According to HSE06 with spin–orbit coupling, ZnP4 (P41212) has a undoped conductivity over relaxation time (a, 900 K) of 0.0015 ×10¹⁸ per Ω m s and a undoped conductivity over relaxation time (c, 900 K) of 0.0012 ×10¹⁸ per Ω m s.
At the r2SCAN with spin–orbit coupling level, Pt3Si (C2/m) (remark: The undoped crystal's own electrons and holes change the coefficient by 10 μV/K or more up to 10²¹ per cm³ at 300 K, up to 10²¹ at 600 K and up to 10²¹ at 900 K, and the second set's often at heavier doping and lower temperature too. Those values hang on the overlap, and on giving electrons and holes the same relaxation time) shows a undoped conductivity over relaxation time (third, 300 K) of 49 ×10¹⁸ per Ω m s, a undoped conductivity over relaxation time (third, 600 K) of 57 ×10¹⁸ per Ω m s and a undoped conductivity over relaxation time (third, 900 K) of 67 ×10¹⁸ per Ω m s.
According to r2SCAN with spin–orbit coupling, Cd3Te2S (P3m1, No. 156) (remark: The undoped crystal's own electrons and holes change the coefficient by 10 μV/K or more up to 10¹⁸ per cm³ at 600 K and up to 10¹⁹ at 900 K, and the second set's often at heavier doping and lower temperature too. Those values, of which some even have their sign reversed, hang on the gap, and on giving electrons and holes the same relaxation time. r2SCAN usually makes a gap too narrow. HSE06 gives these bands a gap of 0.70 eV) has a undoped conductivity over relaxation time (a, 300 K) of 0.0015 ×10¹⁸ per Ω m s, a undoped conductivity over relaxation time (a, 600 K) of 0.10 ×10¹⁸ per Ω m s, a undoped conductivity over relaxation time (a, 900 K) of 0.50 ×10¹⁸ per Ω m s, a undoped conductivity over relaxation time (c, 300 K) of 0.00094 ×10¹⁸ per Ω m s, a undoped conductivity over relaxation time (c, 600 K) of 0.070 ×10¹⁸ per Ω m s and a undoped conductivity over relaxation time (c, 900 K) of 0.36 ×10¹⁸ per Ω m s.
According to HSE06 with spin–orbit coupling, Ba2GaSbO (P21/m) has a undoped conductivity over relaxation time (300 K) of 0.00011 ×10¹⁸ per Ω m s, a undoped conductivity over relaxation time (600 K) of 0.040 ×10¹⁸ per Ω m s and a undoped conductivity over relaxation time (900 K) of 0.35 ×10¹⁸ per Ω m s.